Computed values

formula, symmetry, system, theory, remark, result
orthorhombic Sb2S3, -, "phosphorus dopant on a sulfur site, 4c site, 3-fold coordinated by antimony, average site–Sb distance 2.72 Å", r²SCAN+rVV10, -, "shortest P–S separation, defect charge +5 2.12 Å; P displacement from the ideal lattice site, charge state +5 2.30 Å; shortest P–Sb separation, defect charge -1 2.53 Å; P displacement from the ideal lattice site, charge state -1 0.08 Å"
amorphous In-Ga-Zn oxide (In:Ga:Zn = 3:1:1), -, "O atom (bonded to 1 In and 2 Ga; 3.81 Å from the defect) at interstitial H (charge -1; as a hydroxyl; nearest metals Ga at 2.4 Å, In at 2.5 Å, In at 2.6 Å, Ga at 2.9 Å and In at 3.1 Å)", HSE06 on r²SCAN geometries, "such values missed their lab check; a learned potential made the glass; it may ionize in a larger cell; metals trap two of the electrons, and in HSE06 such forms are almost never as stable as charge +1; includes a lasting rearrangement of the glass", C_Q(¹⁷O) 5.89 MHz
"bare cubic TaN(100), distorted", -, "C atom (bonded to 3 C and Ru) of intact adsorbed Ru(EtCp)2, coverage 0.65 per nm²", r²SCAN ΔSCF on r²SCAN+rVV10 geometries, "not checked against measurements; the thin slab distorts; the surface is metastable, as it has a lower form; a lower magnetic state wasn't used; partly dissociated, with a bond stretched by over 18%; the slab is probably too thin, so it may be 0.4 eV off; a bond of the surface opens", "core-level C 1s binding-energy shift (relative to C bonded to 3 C and Ru in gaseous Ru(EtCp)2, after adding the adsorbate-free surface's work function) -1.82 eV; initial-state part of the C 1s shift (relative to C bonded to 3 C and Ru in gaseous Ru(EtCp)2, after adding the adsorbate-free surface's work function) 0.21 eV; final-state (screening) part of the C 1s shift (relative to C bonded to 3 C and Ru in gaseous Ru(EtCp)2, after adding the adsorbate-free surface's work function) -2.03 eV"
ScSi, Cmcm, "vacant scandium site neighboring an oxygen interstitial defect, in a hole beside the vacant site", PBEsol + defect scattering theory, not checked against measurements; another form may be the real one, "Δρ0,avg/c in the dilute limit 65.4 μΩ cm per at.%"
F_O defect in a-Ga-Zn-O (Ga/Zn = 1/2), -, "O site with bonds to Ga (1.86, 1.88 Å) and Zn (1.96 Å) before defect formation, εF at the CBM, μ = ½E(F2) and ½E(O2)", DD-PBE0, a learned potential made the glass; not checked against measurements; one site in one model, energy of formation for charge state +1 0.40 eV; energy of formation for charge state -1 0.27 eV
hydroxylated anatase TiO2(001) surface (4.7 terminal OH/nm²), -, "Ti atom (in F3Ti; bonded to 3 F, and to 2 O of the surface) of the adsorbed product of the step O-H* + TiF4 → O-TiF3* + HF, adsorption density 0.78 nm⁻²", r²SCAN+rVV10, the real surface's full reconstruction is left out; the product may have lower forms, "minimum bond distance r_min(Ti–F) 1.76 Å; distance from Ti to its farthest bonded F neighbor 1.82 Å; min. Ti-O bond length (to surface) 1.81 Å; maximum Ti–O bond distance to the substrate 2.17 Å; height along the surface normal, measured from the adsorbate-free slab's topmost heavy atom 1.3 Å"
"hydroxylated monoclinic HfO2(001), with 7.6 bridging OH per nm², then modified (added HCl: 7.6 per nm²)", -, "recoil ejection of HCl from the surface, 1.06 nm² cell at 0 K, HCl (no covalent bonds to the surface, Cl highest) kicked as a whole along the outward normal", HSE06 on r²SCAN geometries, not checked against measurements, neutral HCl removal energy at frozen geometry 0.29 eV
the reaction cyclo[C(CH2CH3)CH2CH2CH2CH]* → cyclo[C(CH2CH3)CH2CH2CHCH]* + H* on Al-terminated Ni2Al3(10-11), -, -, rev-vdW-DF2, not checked against measurements, "energy change of the surface reaction, each species adsorbed on its own -0.09 eV"
reaction of Sn(CH3O)Cl with CH3OH to form Sn(CH3O)2 and HCl in the gas phase, -, -, r²SCAN-D4//ωB97X-D3(BJ), -, ΔrH(298 K) 65.4 kJ mol⁻¹
"AlN(11-20) slab, otherwise clean", -, "reaction H2(g) + Cl* → H* + HCl(g) (exchange with a surface group; the molecule's H atom bonds to the surface group's Cl atom, and the rest of the molecule stays on the surface) at a surface Al atom, a neighbouring N is H-terminated, 1.07 nm² supercell", r²SCAN+rVV10, not checked against measurements; no saddle was found, ΔE‡ relative to the adsorbed reactants 2.23 eV
ZrCp(NMe2)3 adsorbed on bare hexagonal La2O3(0001), -, "coverage 0.83 × 10¹⁴ cm⁻², molecular state", rev-vdW-DF2//r²SCAN+rVV10, not checked against measurements, adsorption energy E_ads (negative = exothermic) -1.85 eV
reaction Ru(Me-amd)2(CO)2* + O* → Ru(Me-amd)2(CO)* + CO2* on Ru(0001) precovered with 5.0 O per nm², -, "1.59 nm² cell, Me-amd: N,N'-dimethylacetamidinate", rev-vdW-DF2, "this method missed its lab check on clean surfaces' barriers; the barrier may be far too high, as the path may not begin at the reactant's lowest pose; a lower path, on which other bonds change too, may exist; the barrier may be too low, as DFT didn't follow the whole path; DFT didn't follow the whole path", "ETS − EIS, with the reactants adsorbed separately as the initial state 2.70 eV"